Q: What does DFT (PBEsol) give for monoclinic MgTa₅O₁₂ (C2) (lattice parameters set to MgV₅O₁₂ values)?
A: The mean density of states in a window of roughly ±0.4 eV centred on EF is 0.154 states/eV per atom.

Q: What does HSE06 hybrid DFT give for monoclinic Si₂SbTe₂Se (Pm) (lattice parameters set to Ge₂SbTe₂Se values)?
A: The mean density of states in a window of roughly ±0.4 eV centred on EF is 0.185 states/eV per atom.

Task: estimate the r²SCAN-L result for tetragonal PuSi₃ (P4/mmm).
Answer: mean density of states in a window of roughly ±0.4 eV centred on EF 0.758 states/eV per atom and maximum local spin moment 4.544 μB

Task: estimate the r2SCAN meta-GGA result for triclinic NiPtCu₁₂ (P-1).
Answer: mean density of states in a window of roughly ±0.4 eV centred on EF 0.402 states/eV per atom